Computed values

1. an extra Mo atom in amorphous TiO2, charge +5, Fermi level at mid-gap, mean over cells' lowest sites: r2SCAN+rVV10 on r2SCAN geometries (remark: not checked against measurements; a learned potential made the glass) solution energy (against bulk Mo) -4.70 eV, solution energy (against a free Mo atom) -10.69 eV
2. lone aluminum adatom on suspended monolayer 1H-WS2 with one oxygen dopant replacing an S atom of the upper face: r2SCAN+rVV10 (remark: not checked against measurements) barrier to pass through the sheet from where it lands (from above) 4.77 eV, barrier to pass through the sheet from where it lands (from below) 4.11 eV
3. La3TiBi5 in P63/mcm, r2SCAN structure: HSE06 (remark: without dispersion, so weakly bound layers or chains may lie too far apart) product ρλ of resistivity and mean free path (constant mean free path, along a) 57.5 ×10⁻¹⁶ Ω m², product ρλ of resistivity and mean free path (constant mean free path, along c) 19.7 ×10⁻¹⁶ Ω m², product ρλ of resistivity and mean free path (constant mean free path, from the conductivity's mean over directions) 35.1 ×10⁻¹⁶ Ω m²
4. gas-phase dissociative ionization e⁻ + TaCl4(OEt) → TaCl3(OEt) + Cl⁺ + 2 e⁻: B2GP-PLYP-D3(BJ)//ωB97X-D3(BJ) (remark: not checked against measurements) thermochemical threshold energy at 0 K 16.90 eV
5. gas-phase ion-pair formation e⁻ + HNEtMe → C2H5⁻ + NHMe⁺ (rearranged) + e⁻, parent molecule: ethylmethylamine: B2GP-PLYP-D3(BJ)//ωB97X-D3(BJ) (remark: not checked against measurements) thermochemical threshold energy at 0 K 9.65 eV
6. amorphous In-Zn-O with In:Zn = 1:3, O atom (bonded to 2 In and 2 Zn; 3.80 Å from the defect) at an O vacancy holding two H (charge +2; as one H on metal and a hydroxyl; the missing O was bonded to 1 In and 3 Zn; nearest metals Zn at 2.0 Å, Zn at 2.3 Å, Zn at 2.4 Å, In at 2.4 Å and Zn at 3.2 Å): r²SCAN (remark: such values missed their lab check; a learned potential made the glass) quadrupole coupling C_Q of ¹⁷O -2.11 MHz, field-gradient asymmetry η 0.35
7. an interstitial N2 molecule in amorphous In-Ga oxide (In:Ga = 1:5), charge 0, as an N2 molecule, with N bonded to no metal, and N bonded to no metal: r²SCAN (remark: a learned potential made the glass) N-N bond length 1.094 Å, highest harmonic wavenumber of the defect's atoms, with the host held 2396 cm-1, mean Bader charge of that N -0.03 e
8. aqueous cleavage of the Si-Si bond of SiH-Si under the dimer of a nine-atom cage cut from Si(100) and capped with H (a cluster model of silicon) by water, microsolvated by 3 additional waters, in pure water, associative channel, not the lowest located: ωB97M-V/C-PCM//B3LYP-D4 (remark: this method missed its lab check; the vibrations don't confirm a saddle) Gibbs energy barrier at 25 °C (largest rise from the reactants or any minimum reached first) 146.6 kJ/mol
9. am-Al2O3 with a surface OH concentration of 7.2 per nm², O atom (in a molecule with no bond to the surface; bonded to Ru; one of 4 alike) of intact adsorbed RuO4, adsorbate coverage of 0.90 per nm²: r2SCAN ΔSCF on r2SCAN+rVV10 geometries (remark: its lab check passed, but had no case like this; one small patch, and a learned potential made the glass; the surface is metastable, as it has a lower form) initial-state part of the O 1s shift (relative to the substrate's own line) 2.59 eV
10. Hf0.5Zr0.5O2:Ge (polar orthorhombic, Pca2_1) with Ge on 3.12% of cation sites and 3.12% of O sites vacant, the vacancies uncompensated, no applied stress, random alloy modelled by one Zr16Hf15GeO62 SQS, single-domain, axis convention: 1 the longest axis, 3 parallel to P on the fluorite-referenced branch: HSE06 (remark: not checked against measurements) piezoelectric constant d33 -1.6 pm/V, piezoelectric constant d31 -4.0 pm/V, piezoelectric constant d32 -2.6 pm/V, piezoelectric constant d15 -3.7 pm/V, piezoelectric constant d24 6.6 pm/V, piezoelectric constant d33,f of a clamped film (along c) -3.50 pm/V
11. hydrogenated amorphous silicon nitride (SiN:H) with 20% H (modelled as Si44N62H26), reaction Si-N + HBr → Si-Br + H-N of one molecule with one Si-N bond, at one 1.79 Å bond picked for a low transition state, with the attacked Si bonded to 1 H and 3 N, and the leaving N to 1 H and 2 Si at angles of 119° and 126° to the bond: r2SCAN on r2SCAN+rVV10 geometries (remark: the same calculation in r2SCAN+rVV10 missed its lab check on reaction energies; the glass is a bond-switching model; the molecule falls apart with no barrier; the attacked bond doesn't fully break; includes a lasting rearrangement of the glass) reaction energy (from the free gas and the empty glass, negative if favourable) -0.37 eV
12. Si2N2O on (001) silicon, Si dangling bond (backed by three Si, a centre of the Pb family) near the interface, 0.9 Å deep in Si, measured from interface 1: r²SCAN (remark: one site in one model; the same calculation in HSE06 failed its lab check) effective correlation energy U (charge 0) 0.95 eV
13. hydrogenated amorphous silicon, with 10% H (modelled as H12Si108), reaction Si-H + H2O → Si-OH + H2 of one molecule with one Si-H bond, at one 1.5 Å bond picked for a low transition state, with the attacked Si bonded to H at 1.50, Si at 2.30, Si at 2.32 and Si at 2.32 Å, and the leaving H to 1 Si, at the transition state: r2SCAN+rVV10 (remark: a learned potential made the glass) imaginary wavenumber with the rest of the glass held still 1238 cm-1, distance from the attacked Si to the leaving H 1.77 Å, distance from the attacked Si to the molecule's O 1.86 Å, distance from the molecule's O to the transferred H 1.14 Å, distance from the leaving H to the transferred H 1.16 Å
14. amorphous HfO2 film surface with an areal OH density of 6.7/nm², reaction O-H* + MoF6 → O-MoF5* + HF (with that O pulled off the surface), surface cell area 1.19 nm²: optB88-vdW//r2SCAN+rVV10 (remark: r2SCAN+rVV10 missed its lab check on barriers; a higher saddle may lie on the way; a lower path may exist; includes a rearrangement of the surface; one patch of a glass that a learned potential made; other bonds change too) activation barrier (from the adsorbed state) 0.98 eV
15. amorphous InGaZnO4 of low density (5.53 g/cm³), Ga atom (bonded to 4 O; 3.88 Å from the defect) at an O vacancy holding two H (charge 0; as two H on metals; the missing O was bonded to 1 In, 1 Ga and 1 Zn; nearest metals Zn at 2.6 Å, In at 2.6 Å, Ga at 2.7 Å, Zn at 2.9 Å and Zn at 3.2 Å): r²SCAN (remark: such values missed their lab check; a learned potential made the glass; the sign means little, as η is near 1) quadrupole coupling C_Q of ⁷¹Ga -16.9 MHz, field-gradient asymmetry η 0.98
16. 4H-SiC, Co_i, net magnetization 2 μB (q = +1), 1 μB (q = 0), metastable geometry for q = +1: r2SCAN + one-dimensional multiphonon theory with HSE06 coupling (remark: one charge is never the lowest (negative U); other routes probably dominate; such values missed their lab check badly, and real capture can be far faster) direct multiphonon capture cross-section at 300 K (hole capture at charge 0) 8.9e-16 cm²
17. O1 Zn1, Ga_Zn, defects of charge +1 at 1 × 10²⁰ cm⁻³, no scattering by free electrons or holes: r2SCAN + T-matrix and Boltzmann transport (remark: this method missed its lab check on dopants that give free carriers; the longest shear waves are probably too slow) mean phonon-defect scattering rate from the mass change alone (0.5 THz) 5.5e-05 ns⁻¹, mean phonon-defect scattering rate from the mass change alone (1 THz) 0.00084 ns⁻¹
18. alpha-quartz SiO2, Fe_i, net magnetization 3 μB (q = +1), 4 μB (q = 0), metastable geometry for q = 0: HISS (remark: this method missed its lab check) transition level above valence band (+1/0) 7.69 eV, transition level below conduction band (+1/0) 1.29 eV
19. one adsorbed Ir atom at an A-type step (square microfacet) of Ir(111) with an alternating Ir–Sb step edge: r2SCAN+rVV10 (remark: this method missed its lab check on metal adatoms; the adatom is metastable, as it's lower once it enters or rearranges the surface; the added element's arrangement is assumed) adsorption energy at the step's foot, from the free atom (negative if bound) -6.593 eV
20. the gas-phase dissociative electron attachment e⁻ + SbH2Br → SbH2⁻ + Br: PBE0-D3(BJ)//ωB97X-D3(BJ) (remark: not checked against measurements) thermochemical threshold energy at 0 K 1.42 eV
21. tetragonal (P42/nmc) Hf0.25Zr0.75O2 with uncompensated vacancies on 6.25% of the O sites, stress-free, one quasi-random Zr24Hf8O60 cell: PBEsol (remark: the same calculation in r2SCAN+rVV10 missed its lab check) mean static permittivity (at fixed strain) 56.8, lowest principal static permittivity (at fixed strain) 20.9, middle principal static permittivity (at fixed strain) 72.5, highest principal static permittivity (at fixed strain) 77.0
22. Ru(0001) (clean surface), reaction CoCp(CO)2 → C7H4CoO2* + H* (by C-H scission; CoCp(CO)2 = dicarbonyl(cyclopentadienyl)cobalt), surface cell area 1.01 nm²: RPBE//r2SCAN+rVV10 (remark: not checked against measurements) reaction energy (from the separated reactants to the adsorbed products) -0.94 eV
23. *CH3CH2OH → *CH3CH2O + *H on Mo(110) predosed with bromine to 5.3 atoms nm⁻², supercell area of 1.12 nm²: rev-vdW-DF2 (remark: this method missed its lab check on clean surfaces' barriers; the layer rearranges into a higher form than its reference, and a lower one may exist) activation barrier from the adsorbed reactant 0.50 eV, reverse activation barrier from the separately adsorbed products 1.71 eV, energy of the transition state less that on the clean surface, both relative to the gas 0.43 eV
24. amorphous Na2Si2O5, reaction Na-O + H2O → Na-OH + H-O of one molecule with one Na-O bond, at one 2.33 Å bond picked as typical, with the attacked Na bonded to 5 O, and the leaving O to 1 Si and 3 Na at angles of 94°, 101° and 113° to the bond: transition-state theory on r2SCAN+rVV10 (remark: not checked against measurements; a learned potential made the glass; other bonds change too; may be several orders of magnitude too high; the search is unsure in glasses with a metal; the attacked bond doesn't fully break; no tunnelling or back reaction) log10 of the rate constant in s⁻¹ (once the molecule is beside the bond, 25 °C) -10.4, log10 of the rate per bond in s⁻¹ (in equilibrium with the gas at 1 bar, 25 °C) -10.4